Computed values

At the PBEsol level, the (0001) surface plane of Sn [P6_3/mmc] (22.6 Å film, hydrogen-capped) shows a distance between the film's outermost nuclei other than H of 19.70 Å and a shortest distance between two atoms other than H of 2.813 Å.
At the RPBE+D3 level, an In dopant on a Ga site (InGa) in GaAl5As6 [P3m1] (1 in 4) (remark: doubtful: it includes the strain energy of another functional's geometry) shows a substitution energy of 0.4 eV.
According to PET-OMat-S (machine-learned potential), As substituting for S (site 2 of 3) in Sn4S7Se [R3m] (1 in 14) has a substitution energy of 1.5 eV.
According to PBE, the (001) surface plane of ZnSnO3 [C2/m] (17.6 Å film) has a surface energy of 0.6 J/m2.
At the r²SCAN level, CoCu5S8 [R-3m] shows a density of states within about 0.4 eV of the Fermi level of 0.699 states/eV per atom and an energy of mixing from Co3S4 and Cu3S4 in the Fd-3m structure of -43.38 meV/atom.
At the r²SCAN level, the (10-10) surface plane of NiAs-type CrSb (7.0 Å film) (remark: doubtful: a reported test of magnetic order or of stability may not show what is said of it) shows a spin polarisation near the Fermi level of 59.81 %.
According to PBE, the (100) surface of gamma''-Ni3Nb [I4/mmm] (3.6 Å film) has a mean distance to the nearest neighbour of 2.450 Å, a distance between the film's outermost nuclei of 1.664 Å and a shortest distance between two atoms of 2.447 Å.
Experiment gives bulk CuZn (Pm-3m) a band gap of 0 eV (metallic, no gap). At the PBEsol level, the (10-10) surface plane of CuZn [R-3m] (3.8 Å film) shows a calculated band gap of 0.0 eV.
According to PBE, the (001) surface of Ni2GeSi [P21] (4.6 Å film) (remark: doubtful: it includes the strain energy of another functional's geometry) has a surface energy of 0.5 J/m2.
At the PBEsol level, a (100) thin film of IrO2 (about 9 Å thick, with S for the outermost O) shows a calculated band gap of 0.0 eV.
According to LDA (VWN), an isolated sheet of TiVTe4 [P2/m] (2 layers) has a density of states within about 0.2 eV of the Fermi level of 0.706 states/eV per atom, a spin polarisation near the Fermi level of 25.55 % and a largest spin moment on one atom of 0.802 μB.
According to PBE, the (110) surface of B2 NiAl [Pm-3m] (12.2 Å film) (remark: doubtful: it includes the strain energy of another functional's geometry) has a surface energy of 1.5 J/m2.
According to PBEsol, the (11-20) surface plane of ordered Sr0.2Ca0.8S [R-3m] (8.1 Å film) has an electron affinity of 2.2 eV.
According to LDA, an isolated sheet of ordered As2S1.5Se1.5 [Cm] (3 layers) (remark: doubtful) has an ionization energy of 5.1 eV.
At the LDA level, the (100) surface plane of Zr3Ga2 [P4/mbm] (3.6 Å film) shows a work function of 4.1 eV.
At the PBEsol level, the (010) surface plane of FeNiB [Ima2] (7.5 Å film) shows a surface energy of 3.2 J/m2.
According to PBE, the (001) surface of MoCr2Ge6 [C222] (13.4 Å film) (remark: doubtful) has a work function of 4.4 eV.
At the r²SCAN level, BaSrCu4O4 [I-4m2] (remark: doubtful) shows a hole mass (harmonic mean over directions) of 1.569 m_e.
At the PBEsol level, InGa2Al3P6 [Cm] shows a mean distance from Ga to its 4 nearest neighbours of 2.356 Å and a mean distance from In to its 4 nearest neighbours of 2.519 Å.
According to SevenNet-l3i5 (machine-learned potential), TiSn2SiO8 [P3m1] has a highest zone-centre vibration of the computed cell of 1023 cm⁻¹.
According to rev-vdW-DF2, the (100) surface plane of Zr2Au [I4/mmm] (6.6 Å film) has a density of states within about 0.2 eV of the Fermi level of 1.206 states/eV per atom.
At the PBEsol level, Ga6P5N [Cm] shows a lattice constant a of 6.425 Å, a lattice constant b of 11.18 Å and a lattice constant c of 6.521 Å.
At the PBEsol level, the neutral O vacancy (VO) (site 1 of 4) in Ba3HfZr2O9 [P2/m] (30-atom cell) shows a mean outward shift of the defect site's first shell of neighbours of 0.022 Å and a largest shift of a host atom of 0.056 Å.
According to PBEsol, the (100) surface plane of orthorhombic LuCrO3 (11.0 Å film) (remark: not the ground state) has a mean distance to the nearest neighbour of 1.972 Å, a distance between the film's outermost nuclei of 9.989 Å and a shortest distance between two atoms of 1.866 Å.